DFT results

[WC] Ca₂Cl₃F (Pmn2₁) (remark: doubtful: the cell and its end members may not have kept one structure): CaF₂–CaCl₂ mixing energy (Pnma endmembers as reference) = 38.45 meV atom⁻¹